With r2SCAN meta-GGA, we obtain for AgBO2 (Cc, #9) a bulk modulus of 25 GPa.
With r²SCAN+rVV10, we obtain for Pt3PbSnSe2 (R-3m, #166) (no spin) a bulk modulus of 69 GPa.
Calculations on BaBi2O4 (C2/m, #12) with r2SCAN meta-GGA yield a bulk modulus of 19 GPa.
Calculations on ordered ZnSn0.5Si0.5As2 (I-4, #82) with r²SCAN+rVV10 yield a bulk modulus of 71 GPa.